Calculated properties

compound  system  functional  remark  intrinsic Ec from the steepest slope of the path (forward) [MV/cm]  intrinsic Ec from the steepest slope of the path (backward) [MV/cm]
polar Pca2₁ phase of ZrO₂ with 6.25 cat.% Be and compensating vacancies on 3.12% of O sites  zero stress, one Zr₃₀Be₂O₆₂ SQS supercell, coherent switching, oxygen moving across the cation planes, Pbcm pathway  DFT-PBEsol  the same calculation in r2SCAN+rVV10 missed its lab check; real films switch at far lower fields  16.1  20.8
polar o-Hf₀.₅Zr₀.₅O₂ co-doped with cation-site V (6.25%) and anion-site N (3.12%)  zero stress, one Hf₁₅Zr₁₅V₂O₆₂N₂ SQS supercell, coherent switching, oxygen moving across the cation planes, Pbcm pathway  DFT-r2SCAN  the same calculation in r2SCAN+rVV10 missed its lab check; real films switch at far lower fields  15.1  15.1
polar orthorhombic (Pca21) ZrO2 with Y on 6.25% of the cation sites, Ce on 3.12% of the cation sites and compensating vacancies on 1.56% of the O sites  stress-free, one quasi-random Zr29Y2CeO63 cell, uniform polarization reversal through the tetragonal structure  DFT-r2SCAN  the same calculation in r2SCAN+rVV10 missed its lab check; real films switch at far lower fields  7.3  3.6
wurtzite AlN with Dy on 16.7% of the cation sites  stress-free, one quasi-random Al40Dy8N48 cell, uniform polarization reversal through the layered hexagonal structure  DFT-PBEsol  the same calculation in r2SCAN+rVV10 missed its lab check; real films switch at far lower fields  23.9  23.7
polar Pca2₁ phase of HfO₂ with 6.25 cat.% Y and compensating vacancies on 1.56% of O sites  zero stress, one Hf₃₀Y₂O₆₃ SQS supercell, coherent switching, oxygen moving across the cation planes, Pbcm pathway  r2SCAN+rVV10  this method missed its lab check; real films switch at far lower fields  18.6  17.9
HfO₂ in the polar orthorhombic Pca2_1 structure with Y replacing 6.25% and Ti replacing 3.12% of the cations, charge-balanced by vacancies on 1.56% of the O sites  zero stress, one Hf₂₉Y₂TiO₆₃ SQS supercell, coherent switching, oxygen moving across the cation planes, Pbcm pathway  DFT-PBEsol  the same calculation in r2SCAN+rVV10 missed its lab check; real films switch at far lower fields  17.3  18.8
polar Pca2₁ phase of ZrO₂ with 6.25 cat.% Y and compensating vacancies on 1.56% of O sites  (001) epitaxial film, biaxial strain of +1%, alloy modelled by one Zr₃₀Y₂O₆₃ SQS, spatially uniform switching via a tetragonal structure  DFT (LDA)  the same calculation in r2SCAN+rVV10 missed its lab check; the tetragonal structure is no minimum here, so the path may pass by others; real films switch at far lower fields  7.5  6.3
polar orthorhombic (Pca21) Hf0.25Zr0.75O2 with uncompensated vacancies on 4.69% of the O sites  stress-free, one quasi-random Zr24Hf8O61 cell, uniform polarization reversal with oxygen crossing the cation planes, through Pbcm  DFT-r2SCAN  the same calculation in r2SCAN+rVV10 missed its lab check; real films switch at far lower fields  13.8  13.5
polar o-HfO₂ with 6.25% of the cations replaced by Ce  (111) epitaxial film, biaxial strain of 0%, alloy modelled by one Hf₃₀Ce₂O₆₄ SQS, spatially uniform switching via a tetragonal structure  r2SCAN+rVV10  this method missed its lab check; real films switch at far lower fields  16.7  16.7
polar Pca2₁ phase of Hf₀.₅Zr₀.₅O₂ with 6.25 cat.% Y and compensating vacancies on 1.56% of O sites  Hf₁₅Zr₁₅Y₂O₆₃ SQS (one configuration), (001) film strained biaxially by +2%, collective polarization reversal, anions crossing the cation planes, Pbcm-mediated  DFT-PBEsol  the same calculation in r2SCAN+rVV10 missed its lab check; real films switch at far lower fields  16.6  15.8
polar orthorhombic (Pca21) ZrO2 with Al on 3.12% of the cation sites, Gd on 3.12% of the cation sites and compensating vacancies on 1.56% of the O sites  stress-free, one quasi-random Zr30AlGdO63 cell, uniform polarization reversal through the tetragonal structure  DFT-PBEsol  the same calculation in r2SCAN+rVV10 missed its lab check; real films switch at far lower fields  7.7  6.4
wurtzite GaN alloyed with Li and Nb at 8.33% and 8.33% of the cation sites, respectively  zero external stress, single Ga₄₀Li₄Nb₄N₄₈ SQS cell, concerted ferroelectric switching via layered hexagonal geometry  DFT (LDA)  the same calculation in r2SCAN+rVV10 missed its lab check; real films switch at far lower fields  25.3  25.0
polar Pca2₁ phase of ZrO₂ with 3.12 cat.% Ca and compensating vacancies on 1.56% of O sites  ε = -1% (biaxial), (111) film, Zr₃₁CaO₆₃ SQS supercell, uniform P reversal, spacer and polar layers trading places  r2SCAN+rVV10  this method missed its lab check; real films switch at far lower fields  7.9  6.4
polar orthorhombic (Pca21) Hf0.5Zr0.5O2 with La on 3.12% of the cation sites, Sc on 3.12% of the cation sites and compensating vacancies on 1.56% of the O sites  stress-free, one quasi-random Hf15Zr15LaScO63 cell, uniform polarization reversal through the tetragonal structure  r2SCAN+rVV10  this method missed its lab check; the tetragonal structure is distorted; real films switch at far lower fields  16.1  10.6
polar orthorhombic (Pca21) HfO₂ with In on 12.5% of the cation sites and Ta on 12.5% of the cation sites  zero stress, one Hf₂₄In₄Ta₄O₆₄ SQS supercell, coherent switching, oxygen moving across the cation planes, Pbcm pathway  DFT (LDA)  the same calculation in r2SCAN+rVV10 missed its lab check; real films switch at far lower fields  19.3  17.4
wurtzite AlN:Zn (6.25% of cation sites) with compensating N vacancies (2.08% of N sites)  zero external stress, single Al₄₅Zn₃N₄₇ SQS cell, concerted ferroelectric switching via layered hexagonal geometry  r2SCAN+rVV10  this method missed its lab check; real films switch at far lower fields  28.9  28.6
w-AlN:Dy with Dy at 33.3% of cation sites  zero external stress, single Al₃₂Dy₁₆N₄₈ SQS cell, concerted ferroelectric switching via layered hexagonal geometry  DFT-PBEsol  the same calculation in r2SCAN+rVV10 missed its lab check; real films switch at far lower fields  20.7  22.2
polar orthorhombic (Pca21) Hf0.5Zr0.5O2 with Gd on 6.25% of the cation sites and compensating vacancies on 1.56% of the O sites  (111) film at -2% biaxial strain, one quasi-random Hf15Zr15Gd2O63 cell, uniform polarization reversal with oxygen crossing the cation planes, through Pbcm  DFT (LDA)  the same calculation in r2SCAN+rVV10 missed its lab check; real films switch at far lower fields  15.9  14.9
wurtzite Al0.67Sc0.33N with Ti on 2.08% of the cation sites and C on 2.08% of the anion sites  stress-free, one quasi-random Al31Sc16TiCN47 cell, uniform polarization reversal through the layered hexagonal structure  DFT-r2SCAN  the same calculation in r2SCAN+rVV10 missed its lab check; real films switch at far lower fields  13.0  12.6
polar orthorhombic (Pca21) HfO2 with Al on 6.25% of the cation sites and Nb on 6.25% of the cation sites  stress-free, one quasi-random Hf28Al2Nb2O64 cell, uniform polarization reversal with the polar and spacer layers swapping roles  DFT (LDA)  the same calculation in r2SCAN+rVV10 missed its lab check; real films switch at far lower fields  15.9  14.2
Hf₀.₅Zr₀.₅O₂, polar orthorhombic phase (Pca21)  Hf₁₆Zr₁₆O₆₄ SQS (one configuration), (001) film strained biaxially by -1%, collective polarization reversal, anions crossing the cation planes, Pbcm-mediated  DFT-PBEsol  the same calculation in r2SCAN+rVV10 missed its lab check; real films switch at far lower fields  16.5  16.5
polar orthorhombic (Pca21) ZrO2 with Ti on 9.38% of the cation sites  stress-free, one quasi-random Zr29Ti3O64 cell, uniform polarization reversal with oxygen crossing the cation planes, through Pbcm  DFT-PBEsol  the same calculation in r2SCAN+rVV10 missed its lab check; real films switch at far lower fields  12.6  12.8
wurtzite Al0.83Sc0.17N with La on 16.7% of the cation sites  stress-free, one quasi-random Al32Sc8La8N48 cell, uniform polarization reversal through the layered hexagonal structure  DFT (LDA)  the same calculation in r2SCAN+rVV10 missed its lab check; real films switch at far lower fields  19.4  29.2
polar Pca2₁ phase of ZrO₂ with 18.8 cat.% Fe and compensating vacancies on 4.69% of O sites  zero stress, one Zr₂₆Fe₆O₆₁ SQS supercell, coherent switching, oxygen moving across the cation planes, Pbcm pathway  DFT-r2SCAN  the same calculation in r2SCAN+rVV10 missed its lab check; includes an atom's hop to another site; real films switch at far lower fields  13.6  13.7
polar Pca2₁ phase of Hf₀.₅Zr₀.₅O₂ with 6.25 cat.% La and compensating vacancies on 1.56% of O sites  Hf₁₅Zr₁₅La₂O₆₃ SQS (one configuration), (111) film strained biaxially by 0%, collective polarization reversal, anions crossing the cation planes, Pbcm-mediated  DFT-r2SCAN  the same calculation in r2SCAN+rVV10 missed its lab check; real films switch at far lower fields  17.3  16.3
polar orthorhombic (Pca21) HfO2 with La on 12.5% of the cation sites and F on 6.25% of the anion sites  stress-free, one quasi-random Hf28La4O60F4 cell, uniform polarization reversal with the polar and spacer layers swapping roles  r2SCAN+rVV10  this method missed its lab check; another path to the same state is lower; real films switch at far lower fields  15.7  5.7
wurtzite GaN alloyed with Mg and Hf at 25% and 25% of the cation sites, respectively  zero external stress, single Ga₂₄Mg₁₂Hf₁₂N₄₈ SQS cell, concerted ferroelectric switching via layered hexagonal geometry  DFT (LDA)  the same calculation in r2SCAN+rVV10 missed its lab check; real films switch at far lower fields  10.0  11.2
polar orthorhombic (Pca21) HfO₂ with Sc on 3.12% of the cation sites and Nb on 3.12% of the cation sites  unstressed, a single quasi-random Hf₃₀ScNbO₆₄ supercell, uniform P reversal in which polar and spacer layers trade places  DFT (LDA)  the same calculation in r2SCAN+rVV10 missed its lab check; another path to the same state is lower; real films switch at far lower fields  20.9  21.0
w-ZnO:Mg with Mg at 66.7% of cation sites  zero external stress, single Mg₃₂Zn₁₆O₄₈ SQS cell, concerted ferroelectric switching via layered hexagonal geometry  DFT-r2SCAN  the same calculation in r2SCAN+rVV10 missed its lab check; real films switch at far lower fields  9.6  9.7
wurtzite GaN with Sc on 4.17% of the cation sites  stress-free, one quasi-random Ga46Sc2N48 cell, uniform polarization reversal through the layered hexagonal structure  DFT (LDA)  the same calculation in r2SCAN+rVV10 missed its lab check; real films switch at far lower fields  38.9  38.9
HfO₂, polar orthorhombic phase (Pca21)  (011)-oriented layer strained biaxially by -1%, whole-crystal polarization flip where former spacer layers turn polar and former polar layers turn into spacers  DFT-PBEsol  the same calculation in r2SCAN+rVV10 missed its lab check; real films switch at far lower fields  18.8  18.7
polar orthorhombic (Pca21) ZrO2 with Nd on 6.25% of the cation sites and compensating vacancies on 1.56% of the O sites  stress-free, one quasi-random Zr30Nd2O63 cell, uniform polarization reversal with oxygen crossing the cation planes, through Pbcm  DFT-PBEsol  the same calculation in r2SCAN+rVV10 missed its lab check; real films switch at far lower fields  15.1  14.5